1. MgAu2SiS4 [Pmn2_1, No. 31]: PBE+D3(BJ) unit-cell parameter a 7.587 Å, unit-cell parameter b 6.910 Å, c-axis lattice parameter 6.352 Å, D_calc 5.730 g/cm3, average nearest-neighbour interatomic distance 2.231 Å, average spacing between adjacent layers 6.910 Å
2. ZrSi3C4 [P3m1, No. 156]: DFT (PBEsol) unit-cell parameter a 3.193 Å, c-axis lattice parameter 10.64 Å, D_calc 3.952 g/cm3, average nearest-neighbour interatomic distance 1.926 Å, average distance d_avg from Zr to the 4 nearest atoms 2.116 Å
3. Mg2SnSiN4 [I-4, No. 82], Sb_Si defect, 1 of 4 replaced: DFT (PBE) unit-cell parameter a 4.787 Å, c-axis lattice parameter 9.092 Å, mean dopant-site bond length (CN = 4) 2.045 Å, per-atom volume change ΔV/V_0 4.415 %
4. Ru5Ir [R32], Pt substituting for Ir, 1 in 4: r2SCAN meta-GGA unit-cell parameter a 4.703 Å, c-axis lattice parameter 12.87 Å, mean dopant-site bond length (CN = 12) 2.700 Å, per-atom volume change ΔV/V_0 0.282 %
5. Ni4AuCuSn2 [R-3m, No. 166], Al_Sn defect, 1 of 8 replaced: r2SCAN meta-GGA unit-cell parameter a 4.218 Å, c-axis lattice parameter 21.05 Å, mean dopant-site bond length (CN = 14) 2.727 Å, per-atom volume change ΔV/V_0 -1.374 %
6. Hf4Co7Ge6 [Im-3m, No. 229]: DFT (PBEsol) unit-cell parameter a 7.747 Å
7. Si3Ge5 [P-43m, No. 215]: DFT (PBE) unit-cell parameter a 5.649 Å, D_calc 4.122 g/cm3, average nearest-neighbour interatomic distance 2.441 Å, average distance d_avg from Si to the 4 nearest atoms 2.436 Å
8. actinium chloride [P6_3/m, No. 176]: r2SCAN meta-GGA unit-cell parameter a 7.710 Å, c-axis lattice parameter 4.567 Å; vs experimental value: a = 7.63, c = 4.56 Å (Y(OH)3 type)